First-principles data

LDA gives SnTiS4 (space group Imma) (ε_[010] = -1%, uniaxial) a ΔE vs. the undeformed cell of 0.389 meV per atom and a uniaxial stress (+ tensile, − compressive) of -0.630 GPa.
MACE-MPA-0 (machine-learned potential) gives PdPtTe2Se2 (space group Pm) (ε_[010] = -1.2%, uniaxial) a ΔE vs. the undeformed cell of 0.779 meV per atom and a uniaxial stress (+ tensile, − compressive) of -0.875 GPa.